DFT results

DFT-PBEsol run on CsNaCdSe₂ [I4̄m2] finished: formation enthalpy = -0.94 eV per atom